Computed values

amorphous InGaZnO4 of low density (5.24 g/cm³), In atom (bonded to 4 O and 1 H; to 5 O without the defect; 1.97 Å from the defect) at an O vacancy holding one H (charge +1; as H on metal; the missing O was bonded to 1 In, 1 Ga and 1 Zn; nearest metals Zn at 1.9 Å, In at 2.2 Å, Zn at 2.7 Å, Ga at 2.9 Å and In at 3.2 Å) by r2SCAN meta-GGA (remark: such values missed their lab check, which had only other elements; a learned potential made the glass) => ¹¹⁵In quadrupolar coupling constant C_Q 214 MHz, EFG asymmetry parameter η 0.20